[r2SCAN meta-GGA] MnPb₄ in Fmmm, no. 69, under biaxial strain of +2% in the (001) plane (remark: not the ground state): longest distance from Pb to its first shell of neighbours = 3.431 Å, strain normal to the (001) plane = -0.542 %
[r2SCAN meta-GGA] Ag6Au2In in Immm: density of states within about 0.2 eV of the Fermi level = 0.253 states/eV per atom